Computed values

rev-vdW-DF2//r2SCAN+rVV10 predicts that the reaction MoO2Cl2 → MoO2Cl2* (between the inhibitors) at a full inhibitor layer of (dimethylamino)trimethylsilane (bound by SiMe3(NMe2) → SiC5H14N* + ½ H2; 1.9 per nm²) on clean (0001) surface of ruthenium (1.57 nm² periodic slab model) (remark: not checked against measurements; the inhibitors move aside, over an unknown barrier) has an energy of the adsorbed products relative to the separated reactants of -2.13 eV.